Task: estimate the r2SCAN with the coupling to phonons result for Ba3Al3Ge2Si (P-62m) (spin-orbit: if heavy).
Answer: Sommerfeld coefficient γ (r2SCAN, SOC-corrected where applicable) 23.02 mJ/(mol K²)

Q: What does r2SCAN with the coupling to phonons give for V2RuSi (Ama2) (spin-orbit: if heavy)?
A: The Sommerfeld coefficient γ (r2SCAN, SOC-corrected where applicable) is 7.01 mJ/(mol K²).

Q: What does r2SCAN with the coupling to phonons give for BBe2Sc (Cmcm, No. 63) (spin-orbit: if heavy)?
A: The Sommerfeld coefficient γ (r2SCAN, SOC-corrected where applicable) is 4.62 mJ/(mol K²).

Q: What does Eliashberg theory (on r2SCAN's linear response, with PBEsol's spin-orbit correction) give for La4PtSe3 (Cmmm, No. 65)?
A: The Sommerfeld coefficient γ (r2SCAN, SOC-corrected where applicable) is 15.54 mJ/(mol K²), the superconducting transition temperature from anisotropic Eliashberg theory in r2SCAN, including any correction for spin-orbit coupling is 0.0 K, the λ is 0.34, the isotropic Migdal–Eliashberg critical temperature is 0.0 K, the r2SCAN λ⟨ω²⟩ with spin-orbit correction where applied is 49 meV² and the ω_log (r2SCAN, with any SOC correction) is 10.1 meV.